Ca₂ScNbO₆ (P4/mmm, No. 123)
functional: rSCAN
remark: doubtful
electron band mass: 0.44 mₑ

CsAu₂Cl₃ (Cmcm, No. 63)
functional: DFT-PBE
electron band mass: 0.66 mₑ

BaHfS3 (Pm-3m)
functional: DFT (r2SCAN)
electron band mass: 0.25 mₑ

NaLaZr₂O₆ (Fm3̄m, No. 225)
functional: DFT-PBE
electron band mass: 2.83 mₑ